amorphous WO3 with 4.1 OH per nm² (a model of tungsten's native oxide), bis(ethylcyclopentadienyl)ruthenium adsorbed on a full inhibitor layer of 3-hexyne (bound by hexyne + H* → C6H11*; 2.7 per nm²), less one molecule per cell,, 1.46 nm² cell; r2SCAN+rVV10 (remark: not checked against measurements; one patch of a glass that a learned potential made); adsorption energy of the intact molecule, negative when bound -0.95 eV
(0001)-oriented β-Si3N4 surface exposing 6.0 Si-H sites/nm² and 6.0 NH sites/nm², reaction MoF6 → MoF5* + F* (opening one of the surface's Si-N bonds), 1.50 nm² surface unit cell, gas-phase pressure of 10 Pa; transition-state theory on optB88-vdW//r2SCAN+rVV10 (remark: r2SCAN+rVV10 missed its lab check on sticking probabilities; includes a rearrangement of the surface; the adsorbed molecule has a nearly broken bond; the path was followed in a higher electronic state; the product can fall back, so it assumes a further step that takes 1 s; with estimated vibrations); lg(r_net / s⁻¹) per site, competing pathways excluded, T = 150 °C -21.3; lg(r_net / s⁻¹) per site, competing pathways excluded, T = 250 °C -15.7; lg(r_net / s⁻¹) per site, competing pathways excluded, T = 350 °C -14.8; lg(r_net / s⁻¹) per site, competing pathways excluded, T = 450 °C -14.6
amorphous HfO2 surface with an OH density of 6.7 nm⁻², reaction [C6H5O3P]H* + HfCl4 → [C6H5O3P]HfCl3* + HCl at a full inhibitor layer of phenylphosphonic acid (bound by PhPO3H2 + OH* → PC6H5O3* + H* + H2O; 3.3 per nm²), less one molecule per cell,, 1.19 nm² surface unit cell; r2SCAN+rVV10 (remark: one patch of a glass that a learned potential made); q_B(reacting H, TS) from Bader charge analysis 0.47 e; q_B(reacting O, TS) from Bader charge analysis -1.50 e; q_B(reacting Hf, TS) from Bader charge analysis 2.57 e; q_B(reacting Cl, TS) from Bader charge analysis -0.52 e
amorphous SiO2 surface with an OH density of 4.1 nm⁻², reaction Co(CO)3(NO) → Co(CO)2(NO)* + CO, 1.45 nm² surface unit cell, gas-phase pressure of 10 Pa; transition-state theory on rev-vdW-DF2//r2SCAN+rVV10 (remark: this method missed its lab check on sticking probabilities; one patch of a glass that a learned potential made; the slab has a lower form); lg(r_net / s⁻¹) per site, competing pathways excluded, T = 150 °C -10.8; lg(r_net / s⁻¹) per site, competing pathways excluded, T = 250 °C -8.6; lg(r_net / s⁻¹) per site, competing pathways excluded, T = 350 °C -7.1; lg(r_net / s⁻¹) per site, competing pathways excluded, T = 450 °C -6.0
molybdenum (110) surface with an ordered (2×1) oxygen adlayer in three-fold hollows at half-monolayer coverage, tetrakis(dimethylamido)hafnium adsorbed on a full inhibitor layer of (dimethylamino)trimethylsilane (bound by SiMe3(NMe2) → SiC3H9* + C2H6N*; 1.1 per nm²), less one molecule per cell,, 1.82 nm² surface unit cell; r2SCAN+rVV10 (remark: not checked against measurements); adsorption energy of the intact molecule, negative when bound -3.28 eV
bare Ir(111) slab, reaction MoO2Cl2 → MoO2Cl* + Cl* at a full inhibitor layer of aniline (bound by aniline → aniline*; 1.3 per nm²), less one molecule per cell,, 1.59 nm² surface unit cell, gas-phase pressure of 10 Pa; transition-state theory on r2SCAN+rVV10 (remark: not checked against measurements; an unconfirmed saddle; the product can fall back, so it assumes a further step that takes 1 s; with estimated vibrations); lg(r_net / s⁻¹) per site, competing pathways excluded, T = 250 °C 2.6; lg(r_net / s⁻¹) per site, competing pathways excluded, T = 400 °C 2.2; lg(r_net / s⁻¹) per site, competing pathways excluded, T = 550 °C 1.9
bare Cu(111) slab, reaction C6H9* + H2O → BuCCH + OH* at a full inhibitor layer of 1-hexyne (bound by BuCCH → C6H9* + ½ H2; 6.1 per nm²), 1.48 nm² surface unit cell, gas-phase pressure of 10 Pa; transition-state theory on rev-vdW-DF2//r2SCAN+rVV10 (remark: r2SCAN+rVV10 missed its lab check on layers' densities and losses); lg(k_rev/s⁻¹), T = 250 °C 8.7; log10 of the reaction probability at 250 °C -11.5
bare W(110) slab, reaction C2F3O* + H2O → C2HF3O + OH* at a full inhibitor layer of CF3COOH (bound by CF3COOH → C2OF3* + O* + ½ H2; 3.4 per nm²), 1.48 nm² surface unit cell, gas-phase pressure of 10 Pa; transition-state theory on optB88-vdW//r2SCAN+rVV10 (remark: r2SCAN+rVV10 missed its lab check on layers' densities and losses); Arrhenius parameter E_a for the rate constant from the adsorbed state at 250 °C 0.73 eV; log10 of the rate constant from the adsorbed state in s⁻¹ at 250 °C 4.4; lg(k_rev/s⁻¹), T = 250 °C 8.3; E_A (Arrhenius) for volatile product desorption at 250 °C 1.14 eV; log10[k_des(product) (s⁻¹)] at 250 °C 8.9; log10 of the reaction probability at 250 °C -4.9
amorphous Al2O3 surface with an OH density of 7.2 nm⁻², bis(acetylacetonato)dioxomolybdenum adsorbed on a full inhibitor layer of acetic acid (bound by AcOH + OH* → C2H3O2* + H2O; 5.4 per nm²), 1.11 nm² surface unit cell; transition-state theory on ωB97M-V//r2SCAN+rVV10 (remark: not checked against measurements; crowded by its periodic images; one patch of a glass that a learned potential made; the reference layer relaxed to a lower form; the slab has a lower form; with estimated vibrations); Arrhenius activation energy of molecular desorption at 250 °C 0.97 eV; 150 °C rate constant for desorption as the intact molecule, as log10(k/s⁻¹) 7.0; 250 °C rate constant for desorption as the intact molecule, as log10(k/s⁻¹) 9.2; 350 °C rate constant for desorption as the intact molecule, as log10(k/s⁻¹) 10.7
wurtzite CoO(0001) with 5.7 bridging OH per nm² (a model of native cobalt oxide), HfCl4 adsorbed on a full inhibitor layer of (dimethylamino)trimethylsilane (bound by SiMe3(NMe2) + H* → SiC3H9* + C2H7N; 2.8 per nm²), 1.40 nm² surface unit cell, gas-phase pressure of 10 Pa; transition-state theory on r2SCAN+rVV10 (remark: not checked against measurements; with estimated vibrations); base-10 logarithm of the equilibrium fractional coverage of the intact adsorbate at 250 °C, without reactions -10.2
bare Ru(0001) slab, reaction CoCp2 → C10H9Co* + H* (by C-H scission; CoCp2 = bis(cyclopentadienyl)cobalt) at a full inhibitor layer of butanethiol (bound by BuSH → C4H9S* + ½ H2; 5.7 per nm²), 1.57 nm² surface unit cell, gas-phase pressure of 10 Pa; transition-state theory on r2SCAN+rVV10 (remark: not checked against measurements; a structure isn't fully relaxed; from a constrained structure, not a true saddle; the inhibitors move aside, over an unknown barrier; with estimated vibrations); Arrhenius parameter E_a for the rate constant from the adsorbed state at 250 °C 4.55 eV; log10 A (s⁻¹), reaction from the adsorbed state, 250 °C 11.7; log10 of the rate constant from the adsorbed state in s⁻¹ at 250 °C -32.1; log10 of the reaction probability at 250 °C -44.6
bare NiAl(110), reaction [C4H9S]* + Hf(NMe2)4 → NMe2* + [C4H9S]Hf(NMe2)3 (Hf(NMe2)4 = tetrakis(dimethylamido)hafnium) at a full inhibitor layer of butanethiol (bound by BuSH → C4H9S* + ½ H2; 6.5 per nm²), 0.92 nm² cell; rev-vdW-DF2//r2SCAN+rVV10 (remark: not checked against measurements; a surface atom is drawn up, over an unknown barrier); ΔE, separated reactants → adsorbed products 1.38 eV